We ran HSE06 hybrid DFT on a substitutionally disordered alloy of Zn0.75Sn0.25O [P63mc, hexagonal] (remark: The cell didn't keep the structure that is given, since its atoms moved up to 1.8 Å from their sites, so its values are those of a distorted form) and found that its calculated band gap is 1.82 eV.